Simulation summary

Formula  Space group  System  Theory  Theoretical band gap [eV]
BaAgSO  Pmmm  -  DFT-LDA  0.00
Cd₃Sn₃Se₅Te  P3m1  at the lattice parameters of Cd₃Zn₃Se₅Te  HSE06 hybrid DFT  0.00
BaPt₂As  I4̄2d  -1% [110] uniaxial strain  r2SCAN meta-GGA  0.00
ZrNb₂Mo  P4/mmm  -  DFT-LDA  0.00